Calculated properties

Experimentally, TlBr (Pm-3m) has a formation enthalpy of -0.898 eV/atom (single crystal, 298 K). TM predicts that TlBr (space group Cmcm) (remark: doubtful: it includes the strain energy of another functional's geometry) has an energy of formation of -0.96 eV per atom.
PBEsol gives the (001) surface of MgTbNi (space group Cmcm) (5.9 Å film) a net moment of 2.03 μB per atom.
OFR2 gives a cadmium atom occupying a silver lattice site in MgAg2In (space group Fm-3m) (1 in 16) (remark: doubtful: it includes the strain energy of another functional's geometry) a substitution energy of 0.55 eV.
r2SCAN predicts that a molybdenum atom occupying a mercury lattice site in stannite Cu2HgSiTe4 (space group I-42m) (1 in 4) (remark: doubtful: the moment doesn't fit the electron count, so bands are partly filled on this k-mesh) has a net spin moment of the cell of 1.852 μB and a largest spin moment on one atom of 1.433 μB.
HSE06 gives Rb2Ga2Se3S (space group P1) a mean electron mass of 0.28 electron masses.
PBEsol predicts that Pt3Cu (space group Cmmm) has a density of states within about 0.4 eV of the Fermi level of 0.958 states/eV per atom.
r2SCAN+D3(BJ) gives a copper atom occupying a calcium lattice site in Ca3PBr3 (space group Pm-3m) (16.7% Cu) a net spin moment of the cell of 1 μB and a largest spin moment on one atom of 0.245 μB.
r2SCAN gives a lead atom occupying an aluminum lattice site in ZrNiCuAl (space group F-43m) (1 in 8) (remark: doubtful) a substitution energy of 1.35 eV.
vdW-DF3-opt2 predicts that Na2GaAlO4 (space group I-4) has a volume of 12.6 Å³ per atom.
r2SCAN+SOC predicts that HgZn4Se2Te3(11-20) surface (space group R3m) (8.5 Å film) (remark: doubtful: it includes the strain energy of another functional's geometry) has a surface energy of 0.22 J/m².
HLE17 predicts that VHf2TaC4(11-20) surface (space group R-3m) (4.7 Å film) has a work function of 4.50 eV.
HISS gives Cu substituting for Mg (site 1 of 4) in Ca3Mg8La (space group R3m) (1 in 32) a density of states within about 0.4 eV of the Fermi level of 0.576 states/eV per atom.
BEEF-vdW predicts that NbRu2Al (space group Fm-3m) has a density of states within about 0.4 eV of the Fermi level of 0.114 states/eV per atom.
HSE12s gives ZnGaNO(010) surface (space group Pmc21) (5.6 Å film) an ionization potential of 6.62 eV.
v2-sregTM predicts that Ag3Sn(0001) surface (space group P63/mmc) (9.5 Å film) has a work function of 4.39 eV.
r2SCAN predicts that a tin atom occupying a copper lattice site in chalcopyrite CuAlSe2 (1 in 10) (remark: doubtful) has a substitution energy of 2.96 eV.
r2SCAN+SOC gives a carbon atom occupying a nitrogen lattice site (site 2 of 2) in In4N2PAs (space group R3m) (1 in 8) a density of states within about 0.4 eV of the Fermi level of 0.109 states/eV per atom.
PBEsol gives a scandium atom occupying a magnesium lattice site (site 3 of 3) in Mg5P8 (space group C2/m) (1 in 10) a computed widest gap near the Fermi level of 0.494 eV and a computed gap between filled and empty levels of 0.000 eV.
HISS predicts that RuRh(0001) surface (space group P-3m1) (17.1 Å film) has a density of states within about 0.2 eV of the Fermi level of 0.795 states/eV per atom.
r2SCAN predicts that Ag2CdGeSe3Te(010) surface (space group Cm) (4.2 Å film) has a surface energy of 0.41 J/m².
rVV10 gives a neutral Pt vacancy (site 1 of 3) in La2Pt4Al3Sn (space group P-4m2) (30-atom cell) a density of states within about 0.4 eV of the Fermi level of 0.565 states/eV per atom.
PBEsol gives Sc6SeS5 (space group C2/m) a computed band gap of 0.00 eV.
r2SCAN gives a zinc atom occupying a nickel lattice site in CoNi2Sn4 (space group R-3m) (1 in 8) a substitution energy of 0.63 eV.
r2SCAN+rVV10 predicts that a chromium atom occupying a vanadium lattice site (next to 2 Ru and 6 V) in V8Ru (space group I4/mmm) (1 in 24) has a substitution energy of 0.39 eV.